According to RPBE, CuIn4 [C2/m] (at 6 GPa) has a density of states within about 0.2 eV of the Fermi level of 0.402 states/eV per atom.